{"formula": "oxygen interstitial in melt-quenched amorphous InGaZnO4 (270 K/ps)", "case": "at a site where it rests at charge 0 as a peroxide ion, with O bonded to In at 2.16 Å, In at 2.19 Å, Zn at 2.37 Å, and O bonded to Zn at 1.96 Å, Zn at 2.06 Å, Fermi level at the conduction band minimum, against ½O2", "xc": "HSE06", "remark": "a learned potential made the glass; not checked against measurements, and a related check on crystals missed; one site in one model", "formation energy in charge state 0 [eV]": 0.74, "formation energy in charge state -2 [eV]": -1.04}
{"formula": "the transition state for diffusion of N into the Al/Sc-terminated Al3Sc(111) surface", "case": "the most weakly bound atom of an adsorbed layer of 4.6 N atoms/nm² (4 per cell), with the others left on the surface, between its most stable site up to 2.15 Å deep and that 2.15 to 4.3 Å deep", "xc": "rev-vdW-DF2", "signed vertical distance of N above the clean slab's top atoms [Å]": -3.71, "nearest-neighbor N–Al distance [Å]": 1.83, "nearest-neighbor N–Sc distance [Å]": 2.13, "shortest distance from this nitrogen atom to another nitrogen atom of the layer [Å]": 5.24, "Bader effective charge of N [e]": -2.18}
{"formula": "solid Zr(C14H20NSi2)(NMe2) (C14H20NSi2 has SMILES C[Si](C)([N-][Si](C)(C)[c-]1cccc1)[c-]1cccc1)", "case": "molecular crystal, space group P21/c, 4 formula units per primitive cell", "xc": "rev-vdW-DF2", "average Zr–N bond length [Å]": 2.137, "average Zr–C bond length [Å]": 2.544, "shortest intermolecular H···H distance [Å]": 2.11, "minimum intermolecular C–H distance [Å]": 2.69, "shortest intermolecular C···C distance [Å]": 3.50}
{"formula": "SiBr4 adsorbed on Si0.5Ge0.5(100)-(2×1), with one H on each dimer atom", "case": "coverage 0.82 per nm², intact", "xc": "r²SCAN+rVV10", "remark": "one random arrangement of the alloy", "nearest nonbonded approach of adsorbate Br to surface H [Å]": 3.06, "largest Br-Si bond length change upon adsorption [Å]": 0.005}
{"formula": "restructured amorphous SiO2 surface bearing free OH groups following uptake of 5.5 HF per nm²", "case": "1.45 nm² supercell", "xc": "r²SCAN+rVV10", "remark": "a rebuilt layer, which a real surface needn't reach; from a provisional projection; one patch of a glass that a learned potential made", "average H–O ICOHP of added H bonded to 1 O [eV]": -9.16, "mean H-O bond order (ICOBI) for added H bonded to 1 O": 0.75}
{"formula": "reaction cyclo[C(CH2CH3)CH(O)CHCHCHCH]* → PhEt* + O* on Ru(10-11)", "case": "PhEt: ethylbenzene", "xc": "harmonic transition-state theory on r²SCAN+rVV10//rev-vdW-DF2", "remark": "the same calculation in rev-vdW-DF2 missed its lab check on barriers", "log10 of the forward rate constant in s⁻¹ at 200 °C": 6.8, "log10 of the forward rate constant in s⁻¹ at 300 °C": 7.9, "log10 of the forward rate constant in s⁻¹ at 400 °C": 8.7, "log₁₀(k_−1/s⁻¹), reverse step, per site with θ = 1 for each reacting adsorbate, T = 300 °C": -4.3}
{"formula": "NiSi", "sg": "Pnma", "case": "dissolved Li, rich limits set by the pure elements or spontaneous vacancies, ignoring other compounds", "xc": "optB86b-vdW on r²SCAN geometries", "remark": "not checked against measurements", "equilibrium E_a for interstitial diffusion from the ground-state site, Ni-rich [eV]": 3.33, "equilibrium E_a for interstitial diffusion from the ground-state site, Si-rich [eV]": 2.35}
{"formula": "amorphous ternary oxide containing gallium and zinc in a mole ratio of 2 to 1", "case": "O atom (bonded to 3 Ga; 3.11 Å from the defect) at interstitial H (charge -1; as a hydroxyl; nearest metals Ga at 2.5 Å, Ga at 2.5 Å, Zn at 2.9 Å, Ga at 3.0 Å and Ga at 3.2 Å)", "xc": "r²SCAN", "remark": "such values missed their lab check; a learned potential made the glass; metals trap two of the electrons, and in HSE06 such forms are almost never as stable as charge +1; includes a lasting rearrangement of the glass; the sign means little, as η is near 1", "¹⁷O quadrupolar coupling constant C_Q [MHz]": -5.90, "quadrupolar asymmetry parameter η_Q": 0.97}